Calculated properties

With r2SCAN+rVV10, we obtain for the (211) facet of cubic Y3InN (Pm-3m) a work function of 2.95 eV.

Calculations on the (0001) facet of trigonal Ge2Te3 (P-31m) with r2SCAN+D4 yield a work function of 5.04 eV.

With GW (G₀W₀@r2SCAN), we obtain for Li2BeSiO4 (Pc) a computed band gap of 9.83 eV.

With r2SCAN+rVV10, we obtain for tetragonal ordered Hg0.5Cd0.5Se (P-421m) an energy of formation of -0.47 eV/atom.

Calculations on the (111) facet of cubic Ta2NbRu (Fm-3m) with r2SCAN meta-GGA yield a surface energy of 3.11 J/m2.

Calculations on HfTiSe4 (P2/m) with r2SCAN+rVV10 yield a density of 6.34 g/cm³, an energy above competing phases of 15 meV/atom and a cohesive energy of 5.14 eV/atom.

Calculations on Hf5PdSb3 (P63/mcm) with r2SCAN meta-GGA yield a shear modulus of 59 GPa and a Young's modulus of 155 GPa.

With r2SCAN+rVV10, we obtain for brannerite-type cobalt(II) metavanadate a density of 4.42 g/cm³, an energy above competing phases of 8 meV/atom and a cohesive energy of 5.83 eV/atom.